Calculated properties

HSE gives interstitial C in monoclinic ZrO2 (P21/c) (net spin 1 μB at charge +1 and 0 μB at charge 0) (remark: one charge is never the lowest (negative U); the host also self-traps holes; from an extrapolated curve; such barriers missed their lab check, and real ones can be far lower) a classical capture barrier from the configuration-coordinate curves (hole capture at charge 0) of 1.40 eV.